DFT-r2SCAN run on cuprite Cu2O, chlorine dopant on an oxygen site adjacent to a hydrogen interstitial defect, charge 0 finished: avg. Bader charge (2 Cu sites, 3.5 Å from defect center) = 0.59 e, Bader atomic charge at a single O site (distance to defect centre: 3.8 Å) = -1.10 e, Bader atomic charge at a single Cu site (distance to defect centre: 4.1 Å) = 0.54 e, avg. Bader charge (2 Cu sites, 4.3 Å from defect center) = 0.55 e, avg. Bader charge (2 Cu sites, 4.4 Å from defect center) = 0.56 e, Bader atomic charge at a single O site (distance to defect centre: 4.7 Å) = -1.09 e
r²SCAN on r²SCAN+rVV10 geometries run on pristine copper (111) substrate, surface Cu atom (bonded to 9 Cu, and to Cl and Al of the adsorbate; 0.1 Å above the adsorbate-free surface's top heavy atom) beside the adsorbed product of the step AlCl3 → AlCl2* + Cl*, coverage 1.14 per nm² (remark: the product may have lower forms) finished: initial-state Bader charge of Cu (no core hole) = 0.11 e, final-state Bader charge of Cu, including the core-hole charge = 0.61 e